Q: What does DFT (r2SCAN) give for KAg3Au2 (space group P6/mmm, no. 191)?
A: The formation energy is -0.14 eV/atom.

Q: What does DFT-PBEsol give for Ni4Be5Si2 (space group P-3m1, no. 164)?
A: The formation energy is -0.43 eV/atom.

Q: What does DFT (r2SCAN) give for AgCu8Be4AuSi4B2S20 (space group I-4)?
A: The formation energy is -0.61 eV/atom.

Q: What does r2SCAN+rVV10 give for CsRbZn2MnTe4 (space group Ima2, no. 46)?
A: The formation energy is -0.85 eV/atom.

Q: What does DFT (r2SCAN) give for TiMo3N4 (space group Amm2, no. 38)?
A: The formation energy is -0.84 eV/atom.

Q: What does HSEsol give for GeSi3C4 (space group Pmn21)?
A: The formation energy is -0.14 eV/atom.

Task: estimate the hybrid DFT (HSE06) result for B4As3P (space group P-4m2, no. 115).
Answer: formation energy -0.19 eV/atom

Task: estimate the r2SCAN+rVV10 result for Ac3AsSe2 (space group Immm, no. 71).
Answer: formation energy -2.08 eV/atom

Q: What does DFT (r2SCAN) give for Mo7Re4RuAl2 (space group P4/mmm)?
A: The formation energy is -0.14 eV/atom.

Task: estimate the hybrid DFT (HSE06) result for Li2GeSiO2N2 (space group Pmn21, no. 31).
Answer: formation energy -1.41 eV/atom

Q: What does DFT (r2SCAN) give for CaIrH3 (space group Cmcm)?
A: The formation energy is -0.50 eV/atom.

Task: estimate the r2SCAN+U result for Tl5V3O12 (space group C2/c, no. 15).
Answer: formation energy -1.72 eV/atom

Task: estimate the DFT (r2SCAN) result for FeAlN2 (space group P-4m2, no. 115).
Answer: formation energy -0.86 eV/atom

Q: What does r2SCAN+U give for FePt3O6 (space group Cmmm)?
A: The formation energy is -0.92 eV/atom.

Task: estimate the DFT (r2SCAN) result for Sc3Se4 (space group I4/mmm).
Answer: formation energy -1.91 eV/atom

Measurements on TiBr2 (P-3m1) find a formation enthalpy of -1.37 eV/atom (298 K).
Q: What does optB86b-vdW give for TiBr2 (space group P63/mmc, no. 194)?
A: The formation energy is -1.18 eV/atom.

Experiment gives LaC2 (I4/mmm) a formation enthalpy of -17 kcal/mol, or -0.246 eV/atom (298 K).
Task: estimate the rev-vdW-DF2 result for LaC2 (space group Immm).
Answer: formation energy -0.28 eV/atom

Q: What does DFT (r2SCAN) give for ReOsB4 (space group Pmma, no. 51)?
A: The formation energy is -0.38 eV/atom.

Q: What does r2SCAN+rVV10 give for Y3P2Te (space group P-3m1, no. 164)?
A: The formation energy is -1.86 eV/atom.

Task: estimate the DFT (r2SCAN) result for TiWSi4 (space group F222, no. 22).
Answer: formation energy -0.39 eV/atom

When Li2S (C1, Fm-3m) is measured, the formation enthalpy is -447.27 kJ/mol (298.15 K).
Task: estimate the HSE06+D3 result for Li2S (space group P63/mmc, no. 194).
Answer: formation energy -1.38 eV/atom

Task: estimate the DFT (r2SCAN) result for BaCaFe2N2 (space group P-4m2).
Answer: formation energy -0.58 eV/atom

Task: estimate the r2SCANh result for In2AlP3 (space group P3m1).
Answer: formation energy -0.50 eV/atom

Q: What does DFT (r2SCAN) give for MgAl2SiAs4 (space group Cmcm, no. 63)?
A: The formation energy is -0.45 eV/atom.